| Formula | Space group | Case | Theory | Remark | Maximum zone-center phonon frequency (no LO-TO splitting) [cm-1] |
|---|---|---|---|---|---|
| NiAs-type PtSn | - | biaxial ε∥ = -0.8%, (112̄0) plane | HSE06 | without LO-TO splitting | 202 |
| CNZr₄ | Cmmm | - | r²SCAN | without LO-TO splitting | 589 |
| NaAgTe (sodium silver telluride) | Cmme | - | MACE-MPA-0 (machine-learned potential) | doubtful: it relaxed to a cell whose proportions differ from the given one's by over 8%; without LO-TO splitting | 205 |
| Ni-Ag-Al compound NiAgAl | Cmcm | - | PBEsol | without LO-TO splitting | 302 |